{"formula": "In6PSb5", "sg": "C222", "case": "+2.25% shear strain between [100] and [010]", "xc": "PBEsol", "energy relative to the unstrained structure [meV per atom]": 1.398, "τ [GPa]": 0.626}
{"formula": "NbFe4Au", "sg": "F-43m", "xc": "HSE06", "remark": "without LO-TO splitting", "highest phonon wavenumber at q = 0 (without LO–TO splitting) [1/cm]": 413}
{"formula": "Pb2HfTiO6", "sg": "Imm2", "xc": "SevenNet-l3i5+D3(BJ) (machine-learned potential)", "remark": "without LO-TO splitting", "highest phonon wavenumber at q = 0 (without LO–TO splitting) [1/cm]": 771}
{"formula": "InAl4GaN6", "sg": "Cm", "xc": "r²SCAN", "direction-averaged optical dielectric constant": 4.810, "directionally averaged long-wavelength refractive index": 2.193}
{"formula": "ZrNbCSi", "sg": "P-3m1", "xc": "PBEsol", "lowest ω_opt(Γ) (< 0 if imaginary) [1/cm]": 96.00, "phonon-limited in-plane resistivity ρab at 300 K [uOhm cm]": 21.78, "phonon-limited resistivity along the c axis at 300 K [uOhm cm]": 31.54, "electron-phonon mass enhancement parameter λ": 0.399, "electron mean free path λ (300 K) [nm]": 7.050}
{"formula": "AgCuAl2", "sg": "R3m", "xc": "PET-OMat-S (machine-learned potential)", "lowest ω_opt(Γ) (< 0 if imaginary) [1/cm]": 83.22}
{"formula": "SnGe7C4", "sg": "P3m1", "xc": "GFN1-xTB (tight binding)", "lowest ω_opt(Γ) (< 0 if imaginary) [1/cm]": -34.50}
{"formula": "Pd2PtAg", "sg": "P4/mmm", "xc": "HSE06", "lowest ω_opt(Γ) (< 0 if imaginary) [1/cm]": 78.76}